With rev-vdW-DF2 with HSE06 band edges, we obtain for interstitial Li in MgZnSe2 (space group P-4m2) (an ordered alloy, with the pure elements as reservoirs) (remark: a lower state may be missing; not checked against measurements) a defect formation energy E^f for a mid-gap Fermi level of -1.15 eV and a favored charge state for the Fermi level at the gap center of 1 e.